Formula; System; Method; Remark; Areal density of contacts from the film's Ti to the electrode's V [per nm²]; Shortest length of contacts from the film's Ti to the electrode's V [Å]; Mean length of contacts from the film's Ti to the electrode's V [Å]
a shorted capacitor of tetragonal (P4mm) BaTiO3 (001) between VN(001) electrodes; 17 cation planes thick, ending in TiO2, rock-salt VN strained to fit the film, abrupt single-domain model, at the interface that the polarization points toward; r2SCAN+rVV10; not checked against measurements; 25.4; 2.81; 2.81